First-principles data

Al4AgYGe2 (11-20) in R-3m, 6.3 Å thick film by r2SCAN => surface energy 1.06 J/m2
Cu2Pd4CaSr3Ge6 in Cm by rev-vdW-DF2 => density of states within about 0.4 eV of the Fermi level 0.535 states/eV per atom
RhPtPd2Ga2, (110) film, about 7 Å thick (on the ordered crystal's own axes), with Sn for the outermost Ga by r2SCAN => work function 4.64 eV
TiCrAgS4 in P2/m, neutral V_Ti center, periodic cell with 28 atoms by N12-SX => calculated gap between filled and empty levels 0.000 eV, net spin moment of the cell 10 μB, largest spin moment on one atom 2.740 μB
1T-vanadium disulfide by HISS => net magnetic moment 0.33 μB/atom
Cs2Ni3S4 in Fmmm by r2SCAN => volume 24.5 Å³/atom
Ga2Cs2P2O in C2/m by PBEsol => volume 24.3 Å³/atom
Ag2MgSiSSe3 in Cm by r2SCAN+SOC => hole mass (harmonic mean over directions) 0.827 m_e
CoZr2 in I4/mcm, Hf_Zr center, 1/16 substitution by r2SCAN => lattice constant a 6.292 Å, lattice constant c 5.562 Å, mean distance from the doped site to its 15 nearest neighbours 3.154 Å, change in volume per atom -0.180 %
GaNi2La (10-10) in P63/mmc, 10.8 Å thick film by r2SCAN+rVV10 => work function 3.49 eV
InGa2Sb3 in C2, Mg substituting for In, 1 in 6 by PBEsol => density of states within about 0.4 eV of the Fermi level 0.384 states/eV per atom
uranium oxyselenide (UOSe) in P4/nmm, (100) slab, 5.7 Å thick film by PET-OMat-S (machine-learned potential) => surface energy 0.92 J/m2